Calculated properties

Formula	Case	Method	Remark	Total energy relative to the ferroelectric orthorhombic phase (Pca21) [meV per formula unit]
Gd+Ta co-substituted Hf0.5Zr0.5O2 with the tetragonal P42/nmc structure (cation-site fractions: 3.12% Gd, 3.12% Ta)	fully relaxed Hf15Zr15GdTaO64 supercell, one special quasi-random structure	PBEsol	the same calculation in r2SCAN+rVV10 missed its lab check	45.2